According to LAK on r2SCAN geometries, an O atom (bonded to 1 In and 2 Ga; 3.04 Å from the defect) at interstitial H (charge -1; as a hydroxyl; nearest metals Ga at 2.3 Å, Zn at 2.6 Å, Ga at 2.7 Å, Ga at 3.0 Å and In at 3.6 Å) in low-density a-InGaZnO$_4$ model with ρ = 5.24 g·cm⁻³ (remark: such values missed their lab check; a learned potential made the glass; metals trap two of the electrons, and in HSE06 such forms are almost never as stable as charge +1) has a C_Q (e²qQ/h) of ¹⁷O of 4.70 MHz.